Q: What does DFT (r2SCAN) give for wz-Zn0.67Mg0.33O with Si and compensating vacancies on 4.17% and 4.17% of the cation lattice sites, respectively (stress-free, one quasi-random Zn28Mg16Si2O48 cell, single domain) (remark: the same calculation in r2SCAN+rVV10 missed its lab check)?
A: The piezoelectric charge coefficient (d33) is 15.8 pm/V, the piezoelectric charge coefficient (d31) is -6.6 pm/V, the piezoelectric charge coefficient (d15) is -10.0 pm/V and the d33,f of a substrate-clamped film along the c axis is 8.66 pm/V.

Q: What does hybrid DFT (HSE06) give for the polar Pca2₁ phase of HfO2 with 3.12 cat.% Sr and 6.25 cat.% Ta (stress-free, one quasi-random Hf29Ta2SrO64 cell, single domain, axis 1 the long one and 3 along the polarization as counted from fluorite) (remark: not checked against measurements)?
A: The piezoelectric charge coefficient (d33) is -1.6 pm/V, the piezoelectric charge coefficient (d31) is -4.8 pm/V, the piezoelectric charge coefficient (d32) is -1.4 pm/V, the piezoelectric charge coefficient (d15) is -3.4 pm/V, the piezoelectric charge coefficient (d24) is 6.2 pm/V and the d33,f of a substrate-clamped film along the c axis is -3.30 pm/V.

Task: estimate the DFT (r2SCAN) result for polar orthorhombic (Pca21) ZrO2 with C on 1.56% of the anion sites and compensating vacancies on 1.56% of the O sites (stress-free, Zr32CO62 cell, single domain, axis 1 the long one and 3 along the polarization as counted from fluorite) (remark: not checked against measurements).
Answer: piezoelectric charge coefficient (d33) -0.8 pm/V, piezoelectric charge coefficient (d31) -3.2 pm/V, piezoelectric charge coefficient (d32) -2.6 pm/V, piezoelectric charge coefficient (d15) -2.4 pm/V, piezoelectric charge coefficient (d24) 11.4 pm/V and d33,f of a substrate-clamped film along the c axis -2.56 pm/V

Q: What does DFT-LDA give for o-HfO2 (Pca2_1) anion-doped with S on 1.56% of the anion sublattice (stress-free, Hf32O63S cell, single domain, axis 1 the long one and 3 along the polarization as counted from fluorite) (remark: not checked against measurements)?
A: The piezoelectric charge coefficient (d33) is -2.9 pm/V, the piezoelectric charge coefficient (d31) is -1.3 pm/V, the piezoelectric charge coefficient (d32) is -1.8 pm/V, the piezoelectric charge coefficient (d15) is -1.6 pm/V, the piezoelectric charge coefficient (d24) is 7.8 pm/V and the d33,f of a substrate-clamped film along the c axis is -3.99 pm/V.

Task: estimate the hybrid DFT (HSE06) result for polar orthorhombic (Pca21) ZrO2 with Sc on 12.5% of the cation sites and Mo on 6.25% of the cation sites (stress-free, one quasi-random Zr26Sc4Mo2O64 cell, single domain, axis 1 the long one and 3 along the polarization as counted from fluorite) (remark: not checked against measurements; uncertain, as one strain is very soft).
Answer: piezoelectric charge coefficient (d33) -3.6 pm/V, piezoelectric charge coefficient (d31) -12.0 pm/V, piezoelectric charge coefficient (d32) -2.3 pm/V, piezoelectric charge coefficient (d15) -11.9 pm/V and piezoelectric charge coefficient (d24) 3.6 pm/V